Computed values

Formula  Space group  System  Functional  Remark  Result  expt.
barium silver tin sulfide BaAg$_2$SnS$_4$  I222, no. 23  Fe$_{Sn}$, 1 of 4 replaced  DFT-PBEsol  doubtful: the moment doesn't fit the electron count, so bands are partly filled on this k-mesh  M$_{tot}$ per cell 4.817 μ_B; maximum spin magnetic moment on a single atom 3.419 μ_B  -
zirconium tetrachloride  P2/c, no. 13  -  DFT (LDA)  doubtful: it includes the strain energy of another functional's geometry  E$_f$ -2.00 eV/atom  formation enthalpy -230 kcal/mol, or -1.99 eV/atom (298 K)